Calculated properties

| Formula | Case | Functional | Remark | Result |
|---|---|---|---|---|
| splitting of Ti(C<sub>2</sub>H<sub>4</sub>)Cl<sub>3</sub>* into TiCl<sub>3</sub>* and C<sub>2</sub>H<sub>4</sub>* on Al-terminated γ-TiAl(110) | - | harmonic transition-state theory on rev-vdW-DF2 | this method missed its lab check on barriers | log10 k<sub>f</sub>(200 °C) in s⁻¹ 6.9; log10 k<sub>f</sub>(300 °C) in s⁻¹ 8.0; log10 k<sub>f</sub>(400 °C) in s⁻¹ 8.8; common logarithm of the rate constant of the back reaction in s⁻¹ per site, at 300 °C and unit coverages 11.9 |
| elementary step Al(CH<sub>3</sub>)<sub>3</sub>Cl* + Rh(CO)<sub>2</sub>* → Al(CH<sub>3</sub>)<sub>2</sub>Cl* + Rh(CH<sub>3</sub>)(CO)<sub>2</sub>* on Al/Rh-terminated RhAl(110) | - | harmonic transition-state theory on optB88-vdW//rev-vdW-DF2 | the same calculation in rev-vdW-DF2 missed its lab check on barriers; a pose with a barely broken bond is lower | log10(k<sub>f</sub>/s⁻¹) at 200 °C, per site at unit coverages 7.5; log10(k<sub>f</sub>/s⁻¹) at 300 °C, per site at unit coverages 8.6; log10(k<sub>f</sub>/s⁻¹) at 400 °C, per site at unit coverages 9.4 |
| splitting of chemisorbed SiClI<sub>2</sub> into adsorbed SiClI and an iodine adatom on Si-terminated NbSi<sub>2</sub>(10-12) | - | harmonic transition-state theory on optB88-vdW//rev-vdW-DF2 | the same calculation in rev-vdW-DF2 missed its lab check on barriers | log10 k<sub>f</sub>(200 °C) in s⁻¹ 11.7; log10 k<sub>f</sub>(300 °C) in s⁻¹ 11.9; log10 k<sub>f</sub>(400 °C) in s⁻¹ 12.0; common logarithm of the rate constant of the back reaction in s⁻¹ per site, at 300 °C and unit coverages 8.0 |
| CoH(PF<sub>3</sub>)<sub>4</sub> + H → Co(PF<sub>3</sub>)<sub>4</sub> + H<sub>2</sub> reaction with all species adsorbed on Co/Si-terminated CoSi(100) | - | harmonic transition-state theory on r2SCAN+rVV10//rev-vdW-DF2 | the same calculation in rev-vdW-DF2 missed its lab check on barriers; the slab's lower magnetic state isn't used | log10(k<sub>f</sub>/s⁻¹) at 200 °C, per site at unit coverages 8.8; log10(k<sub>f</sub>/s⁻¹) at 300 °C, per site at unit coverages 9.6; log10(k<sub>f</sub>/s⁻¹) at 400 °C, per site at unit coverages 10.3; common logarithm of the rate constant of the back reaction in s⁻¹ per site, at 300 °C and unit coverages 6.3 |
| reaction Co(Me-amd)2* → Co(CH3NC(CH3)NCH2)(Me-amd)* + H* on Al/Co-terminated CoAl(110) | Me-amd: N,N'-dimethylacetamidinate | harmonic transition-state theory on r2SCAN+rVV10//rev-vdW-DF2 | the same calculation in rev-vdW-DF2 missed its lab check on barriers; may be bound too weakly, as this method favours another spin; the slab's lower magnetic state isn't used | log10 k<sub>f</sub>(200 °C) in s⁻¹ 7.6; log10 k<sub>f</sub>(300 °C) in s⁻¹ 8.4; log10 k<sub>f</sub>(400 °C) in s⁻¹ 9.1; log₁₀ of the surface reaction probability per collision from the gas phase at 300 °C 0.0 |
| the reaction MoI2* + H* → MoI* + HI* on Mo(321) | - | harmonic transition-state theory on r2SCAN+rVV10//rev-vdW-DF2 | the same calculation in rev-vdW-DF2 missed its lab check on barriers; no saddle, and the path may rise further | log10(k<sub>f</sub>/s⁻¹) at 200 °C, per site at unit coverages -16.3; log10(k<sub>f</sub>/s⁻¹) at 300 °C, per site at unit coverages -11.1; log10(k<sub>f</sub>/s⁻¹) at 400 °C, per site at unit coverages -7.4 |
| the reaction HCHO* → HCO* + H* on Ni(111) | - | harmonic transition-state theory on r2SCAN+rVV10//rev-vdW-DF2 | the same calculation in rev-vdW-DF2 missed its lab check on barriers | log10 k<sub>f</sub>(200 °C) in s⁻¹ 10.2; log10 k<sub>f</sub>(300 °C) in s⁻¹ 10.8; log10 k<sub>f</sub>(400 °C) in s⁻¹ 11.2; common logarithm of the rate constant of the back reaction in s⁻¹ per site, at 300 °C and unit coverages 7.4; log₁₀ of the surface reaction probability per collision from the gas phase at 300 °C 0.0 |
| the reaction CH3CHO* → CH3CO* + H* on Si-terminated IrSi(011) (axes b < a < c) | - | harmonic transition-state theory on optB88-vdW//rev-vdW-DF2 | the same calculation in rev-vdW-DF2 missed its lab check on barriers | log10 k<sub>f</sub>(200 °C) in s⁻¹ 7.8; log10 k<sub>f</sub>(300 °C) in s⁻¹ 8.8; log10 k<sub>f</sub>(400 °C) in s⁻¹ 9.4; common logarithm of the rate constant of the back reaction in s⁻¹ per site, at 300 °C and unit coverages 7.2; log₁₀ of the surface reaction probability per collision from the gas phase at 300 °C 0.0 |
| reaction Ru(C6H6)(chd)* + O* → Ru(C6H6)* + cyclo[CH(O)CH2CH2CHCHCH]* on Ru(10-15) | chd: 1,3-cyclohexadiene | harmonic transition-state theory on optB88-vdW//rev-vdW-DF2 | the same calculation in rev-vdW-DF2 missed its lab check on barriers; only an estimate, as no saddle converged | log10(k<sub>f</sub>/s⁻¹) at 200 °C, per site at unit coverages -5.6; log10(k<sub>f</sub>/s⁻¹) at 300 °C, per site at unit coverages -2.2; log10(k<sub>f</sub>/s⁻¹) at 400 °C, per site at unit coverages 0.2; common logarithm of the rate constant of the back reaction in s⁻¹ per site, at 300 °C and unit coverages -9.7 |
| reaction Ti(CH3CH(CH3)O)(CH3C(CH3)O)* → Ti(CH3CH(CH3)O)* + CH3C(CH3)O* on Al-terminated Al3Ti(110) | - | harmonic transition-state theory on r2SCAN+rVV10//rev-vdW-DF2 | the same calculation in rev-vdW-DF2 missed its lab check on barriers; may include the slab's own magnetism; the program warned about an electronic state; the saddle has no imaginary mode on a rigid slab | log10 k<sub>f</sub>(200 °C) in s⁻¹ -1.9; log10 k<sub>f</sub>(300 °C) in s⁻¹ 0.7; log10 k<sub>f</sub>(400 °C) in s⁻¹ 2.5 |
| cyclo[C(CH<sub>2</sub>CH<sub>3</sub>)(SiH<sub>2</sub>)CHCHCHCH](ads) → cyclo[C(CH<sub>2</sub>CH<sub>3</sub>)(SiH)CHCHCHCH](ads) + H(ads) over Si-terminated CoSi<sub>2</sub> (111) | - | harmonic transition-state theory on optB88-vdW//rev-vdW-DF2 | the same calculation in rev-vdW-DF2 missed its lab check on barriers | log10 k<sub>f</sub>(200 °C) in s⁻¹ 13.0; log10 k<sub>f</sub>(300 °C) in s⁻¹ 13.1; log10 k<sub>f</sub>(400 °C) in s⁻¹ 13.1; common logarithm of the rate constant of the back reaction in s⁻¹ per site, at 300 °C and unit coverages 7.6 |
| bromine transfer from adsorbed TiBr<sub>4</sub> to the Si-terminated TiSi(210) surface (b < c < a setting) to form adsorbed TiBr<sub>3</sub> | - | harmonic transition-state theory on rev-vdW-DF2 | this method missed its lab check on barriers | log10 k<sub>f</sub>(200 °C) in s⁻¹ 11.1; log10 k<sub>f</sub>(300 °C) in s⁻¹ 11.4; log10 k<sub>f</sub>(400 °C) in s⁻¹ 11.6; common logarithm of the rate constant of the back reaction in s⁻¹ per site, at 300 °C and unit coverages 8.7; log₁₀ of the surface reaction probability per collision from the gas phase at 300 °C 0.0 |
| CH<sub>3</sub>NH<sub>2</sub>* dissociation to CH<sub>3</sub>NH* + H* over the Ru/Si-terminated CsCl-type RuSi(110) slab | - | harmonic transition-state theory on rev-vdW-DF2 | this method missed its lab check on barriers | log10 k<sub>f</sub>(200 °C) in s⁻¹ 1.4; log10 k<sub>f</sub>(300 °C) in s⁻¹ 3.4; log10 k<sub>f</sub>(400 °C) in s⁻¹ 4.9; common logarithm of the rate constant of the back reaction in s⁻¹ per site, at 300 °C and unit coverages 6.3; log₁₀ of the surface reaction probability per collision from the gas phase at 300 °C -3.8 |
| scission of chemisorbed OH into adsorbed H and O on C54-TiSi<sub>2</sub>(111) terminated by Si | - | harmonic transition-state theory on r2SCAN+rVV10//rev-vdW-DF2 | the same calculation in rev-vdW-DF2 missed its lab check on barriers | log10 k<sub>f</sub>(200 °C) in s⁻¹ 6.6; log10 k<sub>f</sub>(300 °C) in s⁻¹ 7.7; log10 k<sub>f</sub>(400 °C) in s⁻¹ 8.5; common logarithm of the rate constant of the back reaction in s⁻¹ per site, at 300 °C and unit coverages 2.6 |
| reaction N2H4* + CH3O* → CH3OH* + NH2NH* on N-terminated ε-TaN(10-11) | - | harmonic transition-state theory on r2SCAN+rVV10//rev-vdW-DF2 | the same calculation in rev-vdW-DF2 missed its lab check on barriers | log10(k<sub>f</sub>/s⁻¹) at 200 °C, per site at unit coverages 1.8; log10(k<sub>f</sub>/s⁻¹) at 300 °C, per site at unit coverages 3.8; log10(k<sub>f</sub>/s⁻¹) at 400 °C, per site at unit coverages 5.1; common logarithm of the rate constant of the back reaction in s⁻¹ per site, at 300 °C and unit coverages 6.2 |
| elementary step SiClI* → SiCl* + I* on Si-terminated MoSi<sub>2</sub>(10-11) (hexagonal phase) | - | harmonic transition-state theory on RPBE//rev-vdW-DF2 | the surface itself rearranges; the saddle has no imaginary mode on a rigid slab; the barrier may be too low, as DFT didn't follow the whole path | log10 k<sub>f</sub>(200 °C) in s⁻¹ 10.2; log10 k<sub>f</sub>(300 °C) in s⁻¹ 10.6; log10 k<sub>f</sub>(400 °C) in s⁻¹ 10.9; common logarithm of the rate constant of the back reaction in s⁻¹ per site, at 300 °C and unit coverages 5.8 |
| *CoF<sub>2</sub> → *CoF + *F over Co(0001) | - | harmonic transition-state theory on RPBE//rev-vdW-DF2 | - | log10 k<sub>f</sub>(200 °C) in s⁻¹ 10.7; log10 k<sub>f</sub>(300 °C) in s⁻¹ 11.2; log10 k<sub>f</sub>(400 °C) in s⁻¹ 11.6; common logarithm of the rate constant of the back reaction in s⁻¹ per site, at 300 °C and unit coverages 8.9 |
| reaction Rh(Me-amd)(CO)2* + O* → Rh(CO)2* + CH3NC(CH3)(O)NCH3* on Rh(111) | Me-amd: N,N'-dimethylacetamidinate | harmonic transition-state theory on r2SCAN+rVV10//rev-vdW-DF2 | the same calculation in rev-vdW-DF2 missed its lab check on barriers; only an estimate, as no saddle converged; the slab's lower magnetic state isn't used | log10(k<sub>f</sub>/s⁻¹) at 200 °C, per site at unit coverages -8.5; log10(k<sub>f</sub>/s⁻¹) at 300 °C, per site at unit coverages -4.9; log10(k<sub>f</sub>/s⁻¹) at 400 °C, per site at unit coverages -2.3; common logarithm of the rate constant of the back reaction in s⁻¹ per site, at 300 °C and unit coverages 4.3 |
| the reaction AlH(CH3)I* → AlH(CH3)* + I* on Al-terminated Al3Ta(110) | - | harmonic transition-state theory on rev-vdW-DF2 | this method missed its lab check on barriers | log10 k<sub>f</sub>(200 °C) in s⁻¹ 8.4; log10 k<sub>f</sub>(300 °C) in s⁻¹ 9.0; log10 k<sub>f</sub>(400 °C) in s⁻¹ 9.5; common logarithm of the rate constant of the back reaction in s⁻¹ per site, at 300 °C and unit coverages 11.2; log₁₀ of the surface reaction probability per collision from the gas phase at 300 °C 0.0 |
| splitting of chemisorbed CH<sub>3</sub>CH(O)CHN(CH<sub>2</sub>)CH<sub>2</sub> into adsorbed CH<sub>3</sub>CHCHN(CH<sub>2</sub>)CH<sub>2</sub> and an oxygen adatom on Si-terminated NiSi<sub>2</sub>(111) | - | harmonic transition-state theory on r2SCAN+rVV10//rev-vdW-DF2 | the same calculation in rev-vdW-DF2 missed its lab check on barriers | log10 k<sub>f</sub>(200 °C) in s⁻¹ 2.7; log10 k<sub>f</sub>(300 °C) in s⁻¹ 4.7; log10 k<sub>f</sub>(400 °C) in s⁻¹ 6.0 |
| reaction Me-amd* → CH3NC(CH2)NCH3* + H* on Si-terminated MnP-type RhSi(011) (axes b < a < c) | Me-amd: N,N'-dimethylacetamidinate | harmonic transition-state theory on rev-vdW-DF2 | this method missed its lab check on barriers | log10 k<sub>f</sub>(200 °C) in s⁻¹ 1.9; log10 k<sub>f</sub>(300 °C) in s⁻¹ 3.8; log10 k<sub>f</sub>(400 °C) in s⁻¹ 5.1; common logarithm of the rate constant of the back reaction in s⁻¹ per site, at 300 °C and unit coverages 8.6 |
| *H<sub>2</sub>O → *OH + *H over Cu(111) | - | harmonic transition-state theory on optB88-vdW//rev-vdW-DF2 | the same calculation in rev-vdW-DF2 missed its lab check on barriers | log10 k<sub>f</sub>(200 °C) in s⁻¹ 0.8; log10 k<sub>f</sub>(300 °C) in s⁻¹ 2.8; log10 k<sub>f</sub>(400 °C) in s⁻¹ 4.3; common logarithm of the rate constant of the back reaction in s⁻¹ per site, at 300 °C and unit coverages 3.9; log₁₀ of the surface reaction probability per collision from the gas phase at 300 °C -9.1 |
| CH<sub>3</sub>OH* dissociation to CH<sub>2</sub>OH* + H* on Ni-terminated δ-Ni<sub>2</sub>Si(100) (cell axes ordered b < a < c) | - | harmonic transition-state theory on r2SCAN+rVV10//rev-vdW-DF2 | the same calculation in rev-vdW-DF2 missed its lab check on barriers | log10 k<sub>f</sub>(200 °C) in s⁻¹ 3.5; log10 k<sub>f</sub>(300 °C) in s⁻¹ 5.0; log10 k<sub>f</sub>(400 °C) in s⁻¹ 6.0; common logarithm of the rate constant of the back reaction in s⁻¹ per site, at 300 °C and unit coverages 8.5; log₁₀ of the surface reaction probability per collision from the gas phase at 300 °C -2.8 |
| the reaction W(CH3NCH2)* → W* + CH3NCH2* on W(110) | - | harmonic transition-state theory on RPBE//rev-vdW-DF2 | - | log10 k<sub>f</sub>(200 °C) in s⁻¹ 8.2; log10 k<sub>f</sub>(300 °C) in s⁻¹ 9.1; log10 k<sub>f</sub>(400 °C) in s⁻¹ 9.8; common logarithm of the rate constant of the back reaction in s⁻¹ per site, at 300 °C and unit coverages 5.7 |